First-principles data

CuCoPu2O8 (No. 65) by HSE06 => calculated least direct gap 1.91 eV